First-principles data

[PBEsol] A-type gadolinia, (0001) surface plane, 11.7 Å film: mean distance to the nearest neighbour = 2.298 Å, distance between the film's outermost nuclei = 10.00 Å, shortest distance between two atoms = 2.227 Å
[PBE] Ge2Si4W3 (C2/m), (010) surface plane, 6.9 Å film: mean distance to the nearest neighbour = 2.542 Å, distance between the film's outermost nuclei = 5.076 Å, shortest distance between two atoms = 2.509 Å
[PBEsol] Co3Cu2 (C2/m), (001) surface plane, 7.9 Å film: mean distance to the nearest neighbour = 2.383 Å, distance between the film's outermost nuclei = 7.010 Å, shortest distance between two atoms = 2.352 Å
[PBEsol] beta-HgS (F-43m), (110) surface, 6.2 Å film: mean distance to the nearest neighbour = 2.487 Å, distance between the film's outermost nuclei = 4.451 Å, shortest distance between two atoms = 2.459 Å